SrTiO3 (strontium titanium oxide) [R-3c] by HSEsol → magnetic moment per atom 0.00 Bohr magnetons per atom
Sc2NF3 [R-3m] by r2SCAN → magnetic moment per atom 0.00 Bohr magnetons per atom
ReTcSe2S2 [P-1] by vdW-DF-cx → magnetic moment per atom 0.00 Bohr magnetons per atom
BaAu2SiSe4 [I222] by r²SCAN+rVV10 → magnetic moment per atom 0.00 Bohr magnetons per atom
CuSc2AsS2 [R3m] by r2SCAN → magnetic moment per atom 0.00 Bohr magnetons per atom
KBaInMoO6 [F-43m] by r2SCAN → magnetic moment per atom 0.00 Bohr magnetons per atom
Dy-Pt-In compound Dy2Pt2In [P4/mbm] by r2SCAN (remark: 4f moments left out) → magnetic moment per atom 0.00 Bohr magnetons per atom
Ti2MnCo3Sb3 (titanium manganese cobalt antimonide) [Imm2] by r2SCAN (remark: the magnetic order is undecided) → magnetic moment per atom 0.33 Bohr magnetons per atom